First-principles data

## Y3Al [P63/mmc]
DFT (r2SCAN) results
remark: the magnetic order is undecided
largest atomic moment: 0.28 μB
magnetisation: 0.15 T
size of the spin polarisation at Fermi level: 33 %
lead of parallel spins over the best other order: 0.0 meV per magnetic atom

## ZnGa5O8 [F-43m, no. 216]
DFT (r2SCAN) results
formation energy: -1.90 eV per atom

## Pd4Cu3 [C2/m], (31-1) surface
DFT (r2SCAN) results
work function: 5.05 eV

## potassium metaantimonate [R-3, no. 148]
hybrid DFT (HSE06) results
lattice thermal conductivity along a at 300 K by the Boltzmann equation in HSE06: 8.35 W/(m K)
lattice thermal conductivity along b at 300 K by the Boltzmann equation in HSE06: 8.35 W/(m K)
lattice thermal conductivity along c at 300 K by the Boltzmann equation in HSE06: 2.38 W/(m K)
free path beyond which half of the heat is carried at 300 K by the Boltzmann equation in HSE06: 33.5 nm
mean lattice thermal conductivity with one isotope of each element at 300 K by the Boltzmann equation in HSE06: 6.39 W/(m K)
share of the heat-carrying phonons' scattering that is by four-phonon collisions at 300 K by the Boltzmann equation in HSE06: 6.9 %

## pyrite-type osmium diselenide
r2SCAN, with independent particles results
film's extinction coefficient k at 193 nm: 2.02
film's refractive index n at 193 nm: 2.10

## Ta2S3 [P21/m, no. 11]
r2SCAN+rVV10 results
plasma frequency along a: 1.66 eV
plasma frequency along b: 3.24 eV
plasma frequency along c: 1.70 eV
highest plasma frequency of any direction: 3.24 eV

## SF6 [C2/m]
r2SCAN+rVV10 results
formation energy: -1.95 eV per atom

## La3InTe2 [C2/m, no. 12]
DFT (r2SCAN) results
density: 6.21 g/cm³
energy above competing phases: 41 meV/atom
cohesive energy: 4.54 eV/atom
states at Fermi level: 0.37 per eV per atom

## Ca4Te3S [R3m, no. 160]
DD-r2SCANH with spin-orbit coupling results
excess of the least direct gap over the band gap by DD-r2SCANH: 0.00 eV

## NbICl3 [Immm, no. 71]
hybrid DFT (HSE06) results
calculated least direct gap: 2.03 eV

## Cs2CdSnSe4 [I-42m, no. 121]
r2SCAN+rVV10 results
magnetic moment: 0.00 μB per atom

## rock-salt tantalum carbide [Fm-3m, no. 225]
DFT (r2SCAN) results
magnetic moment: 0.00 μB per atom

## Fe4AlGe [C2/m], wavelength: 633, thickness: 10
r2SCAN, for the best-conducting or the mean polarisation results
remark: above a zero of ε1 at 1.70 eV that is too damped to count
energy of the lowest plasmon for the best-conducting or the mean polarisation: 19.78 eV

## HfZn [Pm-3m, no. 221]
DFT (r2SCAN) results
bulk modulus: 126 GPa

## Na2BeSiO4 [P21/c, no. 14]
hybrid DFT (HSE06) results
calculated least direct gap: 6.66 eV

## YMgCd [P-62m], (10-10) surface
DFT (r2SCAN) results
surface energy: 1.07 J/m²